We ran r²SCAN+rVV10 on the noncentrosymmetric orthorhombic Pca2₁ polymorph of ZrO₂ ((111)-oriented film under -3% epitaxial (biaxial) strain, coherent switching by the shift-across (SA) path through Pbcm) and found that its average volume per cation in the transition-state structure is 32.15 Å^3 and its calculated energy gap (at the transition state) is 4.54 eV.
When wurtzite GaN with Sc on 8.33% of the cation sites ((0001) film at +3% biaxial strain, one quasi-random Ga44Sc4N48 cell, uniform polarization reversal through the layered hexagonal structure) is calculated with r²SCAN+rVV10, the average volume per cation in the transition-state structure is 22.37 Å^3, the transition-state c/a ratio is 1.435 and the calculated energy gap (at the transition state) is 2.05 eV.
We ran r²SCAN+rVV10 on Al₀.₇₅Sc₀.₂₅N:La (8.33 cat%), layered hexagonal structure with the layers fixed flat (zero stress, one Al₃₂Sc₁₂La₄N₄₈ special quasirandom structure (SQS)) and found that its unit-cell volume per cation site is 23.05 Å^3 and its axial ratio c/a is 1.253.
We ran r²SCAN+rVV10 on wurtzite-structure ZnO with 41.7% of its cation sites occupied by Mg (no applied stress, one quasirandom Zn₂₈Mg₂₀O₄₈ supercell, lowest-energy route found for polarity inversion of 48 f.u., path unconstrained) and found that its average volume per cation in the transition-state structure is 22.63 Å^3, its transition-state c/a ratio is 1.352 and its calculated energy gap (at the transition state) is 2.33 eV.
We ran r²SCAN+rVV10 on the non-polar Pbcn phase of Hf₀.₅Zr₀.₅O₂ with 12.5% of the cations replaced by Ga and 12.5% by Ta (zero stress, one Hf₁₂Zr₁₂Ga₄Ta₄O₆₄ special quasirandom structure (SQS)) and found that its unit-cell volume per cation site is 35.41 Å^3.
When Al–Si co-doped polar o-phase Hf₀.₅Zr₀.₅O₂ (Pca2_1) with Al on 6.25% and Si on 3.12% of cation sites, compensated by vacancies on 1.56% of O sites (mechanically free, single SQS configuration Zr₁₅Hf₁₄Al₂SiO₆₃, uniform polarization flip, spacer layers turn polar and polar layers turn into spacers) is calculated with r²SCAN+rVV10 (remark: the polar phase is strongly distorted), the average volume per cation in the transition-state structure is 33.07 Å^3 and the calculated energy gap (at the transition state) is 4.05 eV.
When sphalerite-structure AlN:(Ca,Ta) with 25 at.% Ca and 12.5 at.% Ta relative to all cations (zero stress, one Al₃₀Ca₁₂Ta₆N₄₈ special quasirandom structure (SQS)) is calculated with r²SCAN+rVV10, the unit-cell volume per cation site is 24.69 Å^3.
When wurtzite GaN with Gd on 41.7% of the cation sites (stress-free, one quasi-random Ga28Gd20N48 cell) is calculated with r²SCAN+rVV10, the unit-cell volume per cation site is 28.08 Å^3, the axial ratio c/a is 1.558 and the ⟨u⟩ is 0.3894.
We ran r²SCAN+rVV10 on ZrO₂ in the tetragonal P42/nmc structure with Er replacing 6.25% of the cations, charge-balanced by vacancies on 1.56% of the O sites (zero stress, one Zr₃₀Er₂O₆₃ special quasirandom structure (SQS)) and found that its unit-cell volume per cation site is 33.66 Å^3.
When layered hexagonal (held flat) Al0.75Sc0.25N with Y on 16.7% of the cation sites (clamped to the wurtzite phase's (0001) plane at -2% biaxial strain, one quasi-random Al28Sc12Y8N48 cell) is calculated with r²SCAN+rVV10, the unit-cell volume per cation site is 22.02 Å^3, the axial ratio c/a is 1.435 and the mean in-plane stress (tensile positive) is -28.1 GPa.
We ran r²SCAN+rVV10 on Gd-substituted m-phase HfO₂ (P21/c) with a Gd cation fraction of 6.25% and a compensating O-vacancy fraction of 1.56% (Hf₃₀Gd₂O₆₃ SQS supercell, one configuration, matched to the polar phase's (111) plane at -1% biaxial strain, own lowest-energy orientation) (remark: the monoclinic phase is strongly distorted) and found that its unit-cell volume per cation site is 34.76 Å^3 and its mean in-plane stress (tensile positive) is 0.7 GPa.
We ran r²SCAN+rVV10 on the nonpolar Pbcn phase of Hf₀.₅Zr₀.₅O₂ with 12.5% cation-site Al and 6.25% anion-site F substitution (zero stress, one Hf₁₄Zr₁₄Al₄O₆₀F₄ special quasirandom structure (SQS)) and found that its unit-cell volume per cation site is 33.61 Å^3.
When O-deficient t-ZrO₂ (P42/nmc) with 3.12% of O sites vacant and uncompensated (epitaxially constrained to the polar phase's +2% biaxially strained (111) plane, in its own most stable orientation, Zr₃₂O₆₂ cell) is calculated with r²SCAN+rVV10, the unit-cell volume per cation site is 34.13 Å^3 and the mean in-plane stress (tensile positive) is 4.2 GPa.
We ran r²SCAN+rVV10 on polar orthorhombic ZrO₂ (space group 29) with a cation-site Ce fraction of 6.25% (Zr₃₀Ce₂O₆₄ SQS supercell, one configuration, matched to the polar phase's (001) plane at +1% biaxial strain, own lowest-energy orientation) and found that its unit-cell volume per cation site is 34.72 Å^3 and its mean in-plane stress (tensile positive) is 2.8 GPa.
When P42/nmc tetragonal HfO₂ containing 3.12% aluminum and 3.12% niobium on the metal sites (zero stress, one Hf₃₀AlNbO₆₄ special quasirandom structure (SQS)) is calculated with r²SCAN+rVV10, the unit-cell volume per cation site is 33.06 Å^3.
We ran r²SCAN+rVV10 on wurtzite-structure GaN with 8.33% of its cation sites occupied by Nd (no applied stress, one quasirandom Ga₄₄Nd₄N₄₈ supercell, lowest-energy route found for polarity inversion of 48 f.u., path unconstrained) (remark: 4f levels left out) and found that its average volume per cation in the transition-state structure is 24.42 Å^3, its transition-state c/a ratio is 1.650 and its calculated energy gap (at the transition state) is 1.97 eV.
We ran r²SCAN+rVV10 on Hf₀.₅Zr₀.₅O₂ (polar orthorhombic Pca2₁) doped with Y on 6.25% of the cation sublattice and charge-balanced by vacancies on 1.56% of O sites (ε = -1% (biaxial), (111) film, Hf₁₅Zr₁₅Y₂O₆₃ SQS supercell, uniform P reversal along the tetragonal-mediated path) and found that its average volume per cation in the transition-state structure is 33.65 Å^3 and its calculated energy gap (at the transition state) is 4.22 eV.
We ran r²SCAN+rVV10 on antipolar orthorhombic (Pbca) Hf0.5Zr0.5O2 with Zn on 6.25% of the cation sites and compensating vacancies on 3.12% of the O sites (stress-free, one quasi-random Hf15Zr15Zn2O62 cell) and found that its unit-cell volume per cation site is 33.23 Å^3.
We ran r²SCAN+rVV10 on ZrO₂ (polar orthorhombic Pca2₁) doped with Y on 6.25% of the cation sublattice and charge-balanced by vacancies on 1.56% of O sites (Zr₃₀Y₂O₆₃ SQS supercell, one configuration, matched to the polar phase's (111) plane at -3% biaxial strain, own lowest-energy orientation) and found that its unit-cell volume per cation site is 33.21 Å^3 and its mean in-plane stress (tensile positive) is -11.8 GPa.
When polar orthorhombic (Pca21) Hf0.5Zr0.5O2 with Al on 12.5% of the cation sites, Ge on 6.25% of the cation sites and compensating vacancies on 3.12% of the O sites (stress-free, one quasi-random Hf13Zr13Al4Ge2O62 cell) is calculated with r²SCAN+rVV10 (remark: the polar phase is strongly distorted), the unit-cell volume per cation site is 33.09 Å^3 and the mean polar off-site displacement of the anion sublattice from fluorite is 0.174 Å.
When wurtzite-structure Al₀.₇₅Sc₀.₂₅N with 16.7% of its cation sites occupied by In (no applied stress, one quasirandom Al₂₈Sc₁₂In₈N₄₈ supercell, lowest-energy route found for polarity inversion of 48 f.u., path unconstrained) is calculated with r²SCAN+rVV10, the average volume per cation in the transition-state structure is 24.42 Å^3, the transition-state c/a ratio is 1.573 and the calculated energy gap (at the transition state) is 2.95 eV.
We ran r²SCAN+rVV10 on the P21/c phase of Hf₀.₅Zr₀.₅O₂ (Hf₁₆Zr₁₆O₆₄ SQS supercell, one configuration, matched to the polar phase's (111) plane at +1% biaxial strain, own lowest-energy orientation) and found that its unit-cell volume per cation site is 33.09 Å^3 and its mean in-plane stress (tensile positive) is -5.3 GPa.
We ran r²SCAN+rVV10 on wurtzite-structure Al₀.₆₇Sc₀.₃₃N with 4.17% of its cation sites occupied by Lu (zero stress, one Al₃₀Sc₁₆Lu₂N₄₈ special quasirandom structure (SQS)) and found that its unit-cell volume per cation site is 23.43 Å^3, its axial ratio c/a is 1.518 and its ⟨u⟩ is 0.3979.
We ran r²SCAN+rVV10 on GaN in the flat-layer P6_3/mmc-type hexagonal structure (planarity imposed), with Ca on 4.17% and Hf on 4.17% of cation sites (zero stress, one Ga₄₄Ca₂Hf₂N₄₈ special quasirandom structure (SQS)) and found that its unit-cell volume per cation site is 22.76 Å^3 and its axial ratio c/a is 1.398.